Simulation summary

compound & case & functional & remark & O 1s XPS binding energy shift (initial-state approximation) referenced to the mean of all O sites in the defect-free film [eV] & change in the atom's initial-state O 1s binding energy on introducing the defect [eV] \\
\hline
amorphous InGaZnO4 (cooled at 270 K/ps) & O atom (bonded to 2 In and 1 Ga; 2.99 Å from the defect) at an O vacancy holding one H (charge +1; as H on metal; the missing O was bonded to 2 In and 1 Ga; nearest metals Ga at 1.9 Å, In at 2.1 Å, In at 2.5 Å, Ga at 3.5 Å and In at 3.5 Å) & r2SCAN meta-GGA & not checked against measurements; a learned potential made the glass; without the cell's charged background, about 0.2 eV higher per unit of positive charge; with the core hole its sign may differ & -0.06 & -0.03 \\